formula  symmetry  case  theory  remark  electron affinity [eV]  observed
1T-hafnium(IV) sulfide  -  ultrathin sheet, 2 layers  LAK  -  5.07  -
Sn2S3Se  Cm  sheet, 3 layers  r2SCAN+D3(BJ)  doubtful  5.10  -
baddeleyite (zirconium(IV) oxide)  -  (010) surface plane, 7.9 Å film  r²SCAN  -  1.29  ZrO2 (phase not stated): electron affinity 2.4 eV
Al4PAs3  Cm  (010) surface, 10.0 Å film  LDA  -  4.64  -